Calculated properties

Formula & Symmetry & Case & Method & Remark & Result \\
\hline
Ag at the Ir/β-Si$_{3}$N$_{4}$ coincidence phase boundary, (111) plane of Ir against (0001) plane of β-Si$_{3}$N$_{4}$ & - & substituting on the most compressed Ir site, one solute atom per 1.60 nm², matched at 25:3 surface cells, rotated by 30°, Si3N4 strained by 3.2% and 3.2% & r2SCAN & not checked against measurements; an idealized interface, with no sites tried inside the Si3N4 & segregation energy from a substitutional site in bulk Ir (negative if bound) -0.04 eV \\
Si$_{2}$Cl$_{6}$(ads) on Si-terminated t-MoSi$_{2}$(112) (Cl precoverage = 6.5 nm⁻²) & - & 1.24 nm² cell & rev-vdW-DF2 & the surface itself rearranges; may include a further rebuilding of the surface & net Bader charge on the adsorbate 0.00 e; work function change on adsorption -0.05 eV; highest harmonic wavenumber of the adsorbate 593 cm-1 \\
amorphous indium zinc oxide with an atomic In:Zn ratio of 1:1 & - & H atom (neighbours Zn at 1.60 Å (which has 3 O), Zn at 1.71 Å (3 O); nearest O at 2.83 and 2.91 Å) at an O vacancy holding one H (charge +1; as H on metal; the missing O was bonded to 1 In and 2 Zn; nearest metals Zn at 1.8 Å, Zn at 1.9 Å, In at 2.4 Å, In at 3.4 Å and Zn at 3.5 Å) & LAK on r2SCAN geometries & such values missed their lab check, which had only other elements; a learned potential made the glass & quadrupole coupling C_Q of ²H 0.065 MHz; field-gradient asymmetry η 0.50 \\
magnesium oxide MgO & - & hafnium incorporated on the magnesium sublattice ($\mathrm{Hf_{Mg}}$), charge 0, spin 1, about C2h symmetry, nucleus: O with 6 Mg at 2.10 to 2.11 Å, 3.64 Å from the atom with the most spin, mean of 4 alike & HSE06 & - & isotropic ¹⁷O hyperfine coupling a -7.05 MHz; axial ¹⁷O hyperfine coupling b (A∥ = a + 2b) -0.40 MHz; quadrupole coupling eQVzz/h of ¹⁷O 0.18 MHz; field-gradient asymmetry η 0.41; net spin on the atom (in its Voronoi cell) 0.009 electrons; net s spin on the atom (in its PAW sphere) 0.001 electrons \\
dried amorphous SiO2, with strained, exposed Si and 1.4 free OH per nm² & - & reaction O-H* + AlMe3 → O-AlMe2* + CH4 (first ligand exchange), 1.45 nm² cell & r2SCAN+rVV10 & one patch of a glass that a learned potential made & zero-point correction to the activation barrier (from the adsorbed state) -0.07 eV; zero-point correction to the transition-state energy (relative to the separated reactants) -0.03 eV; zero-point correction to the adsorption energy before reaction 0.04 eV; zero-point correction to the reaction energy (from the separated reactants to the separated products) 0.05 eV \\
the gas-phase oxidative addition IrCp + HI → IrHCpI & - & - & ωB97X-D3(BJ) & - & Hirshfeld charge on the Ir in the product 0.09 e \\
RuO(EtCp) adsorbed on Ru(10-15) precovered with 11.8 O per nm² & - & 1.35 nm² cell & RPBE//rev-vdW-DF2 & the same calculation in rev-vdW-DF2 missed its lab check on clean surfaces; the layer rearranges into a higher form than its reference, and a lower one may exist; the search may have missed a lower arrangement of the layer & formation energy (against Ru(s), CH4(g), H2O(g) and H2(g)) 9.85 eV \\
amorphous indium gallium oxide with an atomic In:Ga ratio of 1:1 & - & O atom (bonded to 2 In and 1 Ga; to 3 In and 1 Ga without the defect; 3.07 Å from the defect) at an O vacancy (charge +2; the missing O was bonded to 3 In and 1 Ga; nearest metals In at 2.0 Å, In at 2.1 Å, Ga at 2.3 Å, In at 2.5 Å and Ga at 3.3 Å) & LAK on r2SCAN geometries & such values missed their lab check; a learned potential made the glass & quadrupole coupling C_Q of ¹⁷O 4.85 MHz \\
pristine β-Si$_{3}$N$_{4}$(0001) & - & band of the rock of CH3 bonded to C (mixed with the rock of CH2 bonded to C and N; the 3rd highest in wavenumber of 3 such; one mode per cell) at the reacting site after the step Hf(NEtMe)4 → Hf(NEtMe)3* + NEtMe*, 1.5 nm² cell & PBEsol & not checked against measurements; the product may have lower forms & infrared intensity (per cell, field normal to the surface) 0.1 km/mol \\
indium gallium zinc oxide InGaZnO$_{4}$ & P2/m & vacancy–zinc complex ($\mathrm{Vac_{Ga}}$–$\mathrm{Zn_{Ga}}$), with its cations ordered, net spin 3 μB at charge +1 and 2 μB at charge 0, in a metastable form at charge +1 & r2SCAN & the same atoms are lower as another defect; one charge would lose its carrier to a band; from an extrapolated curve; such values missed their lab check & relaxation energy (charge +1, from the geometry of charge 0) 0.35 eV \\
4H-SiC & - & magnesium–carbon complex ($\mathrm{Mg_{Si}}$–$\mathrm{C_{Si}}$), 4H polytype, charge +1, Cs symmetry, local vibrational mode: the 3rd highest of 4, mostly of atoms other than the defect's C, in a phonon gap & RPBE at r2SCAN's lattice & its lab check passed, but had no case like this; the ground state's spin is unsure & harmonic wavenumber 676 cm-1 \\
amorphous In-Ga oxide (In:Ga = 1:5) & - & Ga atom (with a share of the trapped electrons; neighbours O at 1.89, 1.95 and 1.97 Å; nearest metal Ga at 2.52 Å; 1.97 Å from the defect) at an O vacancy holding one H (charge -1; as H on metal; the missing O was bonded to 1 In and 2 Ga; nearest metals Ga at 1.3 Å, Ga at 2.0 Å, In at 2.2 Å, Ga at 3.5 Å and Ga at 3.6 Å) & HSE06 ΔSCF on r2SCAN geometries & not checked against measurements; a learned potential made the glass; metals trap two of the electrons, and in HSE06 such forms are almost never as stable as charge +1; without the cell's charged background, about 0.2 eV higher per unit of positive charge & core-level Ga 2p binding-energy shift (relative to its element's mean in the defect-free film) -1.24 eV \\
ferroelectric LiTaO3 & R3c & Au on Ta's site & DD-RSH-CAM & a charge may not be stable & zero phonon line (electron capture at charge -1) 3.34 eV; relaxation energy (electron capture at charge -1) 1.35 eV; mean phonon energy (electron capture at charge -1) 81 meV; lower bound on the Huang Rhys factor (electron capture at charge -1) 16.7; classical barrier to nonradiative capture (electron capture at charge -1) 0.74 eV; emission peak if radiative (electron capture at charge -1) 1.99 eV \\
bare AlN(10-10) & - & ordered monolayer of the sulfonic acid C10H5F17O3S (R-SO3H → RSO3* + H*, R = 1H,1H,2H,2H-perfluorodecyl, H* on a surface anion), 2.16 molecules per nm², 1 per cell & r2SCAN+rVV10 on rev-vdW-DF2 geometries & not checked against measurements & reaction energy per molecule (from the uncoated surface and the gas, negative if favourable) -6.05 eV \\
wurtzite GaN & P63mc & Zn on Ga's site next to interstitial F, charge -1, spin 1/2, about Cs symmetry, nucleus: F with 1 Zn at 1.96 Å, 1 N at 2.19 Å and 2 Ga at 2.20 Å, part of the defect, 2.19 Å from the atom with the most spin & r2SCAN on HSE06 geometries & in a test radical the isotropic part was over 25% off the all-electron value & isotropic ¹⁹F hyperfine coupling a 269 MHz; axial ¹⁹F hyperfine coupling b (A∥ = a + 2b) 146 MHz \\
initially bare bixbyite Y$_{2}$O$_{3}$(111) carrying 0.5 substitutional S per nm² on O sites & - & 1.94 nm² cell & HSE06//r2SCAN+rVV10 & - & shift of the vacuum level from the unmodified surface (against the potential deep in the slab) 0.35 eV \\
gaseous HfMeCl2 & - & name: dichloro(methyl)hafnium & binary-encounter-Bethe (BEB) theory on G0W0 levels//ωB97X-D3(BJ) & not checked against measurements & total electron-impact ionization cross section at 50 eV 14.5 Å²; total electron-impact ionization cross section at 70 eV 15.0 Å²; total electron-impact ionization cross section at 100 eV 14.3 Å²; total electron-impact ionization cross section at 200 eV 11.0 Å²; total electron-impact ionization cross section at 500 eV 6.27 Å²; total electron-impact ionization cross section at 1000 eV 3.76 Å² \\
am-Al$_{2}$O$_{3}$ with a surface OH concentration of 7.2 per nm² & - & surface O atom (bonded to H and 2 Al, and to Hf of the adsorbate; donating an H bond to O; 1.3 Å below the adsorbate-free surface's top heavy atom) beside intact adsorbed Hf(OiPr)4, coverage 0.45 per nm² & r2SCAN on r2SCAN+rVV10 geometries & one small patch, and a learned potential made the glass; the surface is metastable, as it has a lower form & Bader charge of O (ground state) -1.57 e; Bader charge of O (with the core hole, counting its charge) -0.95 e \\
hafnium oxide HfO$_{2}$ & Pca2$_{1}$ & yttrium–magnesium complex ($\mathrm{Y_{Hf}}$–$\mathrm{Mg_{Hf}}$), in its lowest form at each charge & DD-r2SCAN & the pair may not be bound; its two charges lie on unlike sites or axes; not checked against measurements & transition level above valence band (-1/-3) 1.96 eV; pressure coefficient of the transition level's height above the valence band (-1/-3) 10 meV/GPa; pressure coefficient of the transition level's depth below the conduction band (-1/-3) 1 meV/GPa \\
gas-phase dissociative ionization e⁻ + Co(MeCp)(C4H6) → Co(MeCp) + 1,3-C4H6⁺ + 2 e⁻ & - & ligand: butadiene & ωB97M-V//ωB97X-D3(BJ) & not checked against measurements & thermochemical threshold energy at 0 K 11.04 eV \\
Ni & Fm$\bar{3}$m & suspended (100)-oriented film, 0.69 nm in thickness,, 4 atomic layers & RPBE on rescaled PBEsol geometries & - & density of states at the Fermi level 2.00 states/(eV atom) \\
amorphous gallium zinc oxide with an atomic Ga:Zn ratio of 5:1 & - & O atom (bonded to 3 Ga at 1.89 to 1.92 Å) (the lower in coupling of 2 such), defect-free, quenched sample 5 & HSE06 on r2SCAN geometries & such values missed their lab check; a learned potential made the glass & quadrupole coupling C_Q of ¹⁷O 4.54 MHz \\
rhombohedral perovskite LaAlO$_{3}$ & - & interstitial arsenic atom ($\mathrm{As_{i}}$) & HSE06 & - & distance from the As atom to its nearest neighbour, O (charge +3) 1.84 Å; distance from the As atom to its nearest neighbour, O (charge +1) 2.04 Å; distance from the As atom to its nearest neighbour, O (charge -1) 1.79 Å \\
fluorinated ($\bar{1}$11)-oriented slab of monoclinic HfO$_{2}$ with 18.3 × 10¹⁴ fluorine atoms per cm² & - & reaction Hf* + 4 F* + Hdmae(g) → Hf vacancy + HfF3(dmae)(g) + HF(g) (dmae = 2-dimethylaminoethoxide) at a top Hf atom (originally bonded to 6 F; already out on the surface, 6.3 Å from its lattice site), in a rebuilt form of the surface, 1.31 nm² cell & RPBE//r2SCAN+rVV10 & r2SCAN+rVV10 missed its lab check on which materials etch; the surface has many rebuilt forms, and lower ones may exist; the surface is metastable, as it has a lower form & overall reaction energy per atom removed 1.04 eV \\
clean (100) face of silicon with p(2×2)-ordered buckled dimers & - & band of the skeletal bend at N bonded to two C and Si (mixed with the motion of the slab's own bonds; one mode per cell) at the reacting site after the step HfCp(NMe2)3 → Hf(C5H5)(NMe2)2* + NMe2*, 1.2 nm² cell & PBEsol & not checked against measurements; the product may have lower forms & infrared intensity (per cell, field normal to the surface) 0.2 km/mol \\
missing As atom with added O near the Al$_{2}$O$_{3}$-on-Ga-terminated-GaAs(001) interface & - & 1.7 Å into the GaAs from interface 1, the upper cation-terminated (001) face of GaAs against Al2O3 & HSE06 & one site in one model; shallow levels aren't counted & stable charge with the Fermi level at the VBM of GaAs 1 e; stable charge with the Fermi level at the CBM of GaAs -1 e \\
zinc oxide ZnO & - & sodium incorporated on the zinc sublattice ($\mathrm{Na_{Zn}}$), charge -1, C3v symmetry & PBEsol at r2SCAN's lattice & - & mean distance from Na to 4 O neighbours (for the defect's Na) 2.186 Å \\
Si$_{2}$CN$_{4}$ & Aea2 & lithium incorporated on the carbon sublattice ($\mathrm{Li_{C}}$) & HSE06 & this charge state isn't settled & distance from the Li atom to its nearest neighbour, N (charge 0) 1.93 Å; displacement of the Li atom from the lattice site (charge 0) 2.11 Å; distance from the Li atom to its nearest neighbour, N (charge -2) 1.80 Å; displacement of the Li atom from the lattice site (charge -2) 1.06 Å; distance from the Li atom to its nearest neighbour, N (charge -3) 1.89 Å; displacement of the Li atom from the lattice site (charge -3) 0.86 Å \\
SiH2(NEt2)2 adsorbed on bare Pd(111) & - & coverage 0.61 per nm², intact & r2SCAN+rVV10 & at best metastable, as a reacted form is lower in r2SCAN+rVV10 & deformation energy of the surface 0.01 eV; deformation energy of the adsorbate 0.21 eV; interaction energy of the deformed adsorbate and surface -1.94 eV; nonlocal dispersion term of the adsorption energy -0.94 eV \\
a shorted capacitor of wurtzite Al0.67Sc0.33N (0001) between Pt(111) electrodes & - & 8 cation planes thick, ordered alloy with zigzag chains of the rarer cation, fcc Pt strained to fit the film, single domain, with 1/3 O added for each outermost cation at its top interface, polarized toward the top interface, at the interface that the polarization points toward & r2SCAN+rVV10 & not checked against measurements; an interface reacted & areal density of contacts from the film's Sc to the electrode's Pt 10.9 per nm²; shortest length of contacts from the film's Sc to the electrode's Pt 2.82 Å; mean length of contacts from the film's Sc to the electrode's Pt 2.88 Å \\
formation of Mo(PF$_{3}$)$_{5}$* and PF$_{3}$* from Mo(PF$_{3}$)$_{6}$* on the (110) facet of Mo already carrying 1.7 PF$_{3}$* per nm² & - & 1.75 nm² cell & harmonic transition-state theory on r2SCAN+rVV10//rev-vdW-DF2 & the same calculation in rev-vdW-DF2 missed its lab check on clean surfaces' barriers; a lower path, on which other bonds change too, may exist; only an estimate, as no saddle converged; may be too fast, as any rise to the separated fragments isn't counted & log10 of the forward rate constant in s⁻¹ (200 °C) 0.9; log10 of the forward rate constant in s⁻¹ (300 °C) 2.9; log10 of the forward rate constant in s⁻¹ (400 °C) 4.4; log10 of the reaction probability per collision from the gas (300 °C, if the layer doesn't block it) -7.9 \\
amorphous indium zinc oxide with an atomic In:Zn ratio of 2:1 & - & O atom (bonded to 3 In; to 3 In and 1 Zn without the defect; 2.75 Å from the defect) at an O vacancy holding one H (charge -1; as H on metal; the missing O was bonded to 3 In; nearest metals In at 1.7 Å, In at 2.3 Å, In at 2.5 Å, In at 3.0 Å and In at 3.0 Å) & r2SCAN & such values missed their lab check; a learned potential made the glass; the structure isn't a minimum in HSE06; it may ionize in a larger cell; metals trap two of the electrons, and in HSE06 such forms are almost never as stable as charge +1 & quadrupole coupling C_Q of ¹⁷O 4.08 MHz; field-gradient asymmetry η 0.69 \\